Calculated properties

Compound; Symmetry; Method; Heat of formation [eV per atom]
Al3FeLu2; R-3m; r²SCAN; -0.43
WTiY2O8; C2; r²SCAN; -3.33
SnRuAu2; P4/mmm; r²SCAN; 0.11
NiMg3O4; Pm-3m; HSE; -2.48
In3O4; Fd-3m; r²SCAN; -1.65
Ti4MgN5; Immm; r²SCAN; -1.80
AlSiTe; R-3m; optB86b-vdW; -0.24
Al2Ba3N4; Pnna; r²SCAN; -1.12
Mo3Si4; I4/mmm; r²SCAN; -0.41
SnLa2Se; I4_1/amd; r2SCAN+rVV10; -1.61
CuPdS2; P42/mmc; r²SCAN; -0.35
Sb4Te3; R-3m; r2SCAN+rVV10; -0.09
Co10FeB3; Cmc2_1; r²SCAN; -0.07
ZrSc2Te4; C2/m; rev-vdW-DF2; -1.14
AlSr2O4; I4/mmm; r²SCAN; -2.91
In2LiAsS2; I-4m2; r2SCAN+rVV10; -0.84
hR24-tungsten triboride; R-3m; r²SCAN; -0.31
Ca2RuH4; Cmcm; r²SCAN; -0.56
Pt4Lu5; Pnma; r²SCAN; -1.27
CaNaBr3; R-3; r²SCAN; -2.11
La3GdO; Pm-3m; r²SCAN; -1.23
PtFe4; I4/m; r²SCAN; -0.17
A15 IrTi3; Pm-3n; GGA-PBEsol; -0.58
Th6Mn23-type Fe23Zr6; -; r²SCAN; -0.13